First-principles data

formula & theory & remark & ideal work of separation [J m-2] \\
\hline
film of titanium carbide (100) on lead zirconate (001) & r2SCAN+rVV10 & this method failed a lab check: work of separation & 2.26 \\